DFT results

formula & symmetry & system & theory & remark & result \\
\hline
cubic WO$_{3}$ & - & biaxially strained by +0.75% in the (110) plane & rVV10 & without LO-TO splitting & highest optical phonon frequency at Γ 576 cm^-1 \\
CdZn3Te4 & P-43m & - & PET-MAD-S 1.6 (machine-learned potential) & - & bulk modulus 44 GPa \\
Ca$_{2}$In$_{2}$O$_{5}$ & Ima2, no. 46 & biaxially strained by +1% in the (001) plane & HSE06@PBE & - & computed bandgap energy 2.19 eV \\
Ca6BiSiN2 & Fm-3m & - & PET-OMat-S (machine-learned potential) & - & lowest optical phonon frequency at Γ (imaginary shown as negative) 62.78 cm^-1 \\
InB5N6 & R32 & - & PBE+D3(BJ) & doubtful & harmonic average of the effective mass of holes over crystal directions 0.752 m_e \\
Zn$_{4}$CuGaO$_{6}$ & P2/m, no. 10 & - & PBEsol & - & volume 9.9 Å³/atom \\
TaNb$_{3}$C$_{4}$ & C2/m, no. 12 & at 1.5 GPa & PBE & - & near-Fermi-level density of states (DOS, window half-width ≈ 0.2 eV) 0.360 states/eV per atom \\
LaCuSTe & P2$_{1}$/c, no. 14 & +1.5% (010) biaxial strain, out-of-plane dimension fixed & PBE+D3 & - & electron effective mass m* 0.28 m_e \\
Ru$_{2}$IrCo & P3m1, no. 156 & - & PBE & - & formation enthalpy 0.03 eV atom⁻¹ \\
LiNiSbO4 & Imma & - & PBE+U & - & magnetic moment per atom 0.00 μB per atom \\
SbFeO$_{3}$ & R3c, no. 161 & - & PBE & without LO-TO splitting & highest optical phonon frequency at Γ 616 cm^-1 \\
WMoSe4 & P-6m2 & - & GLLB-SC & - & harmonic average of the effective mass of holes over crystal directions 0.925 m_e \\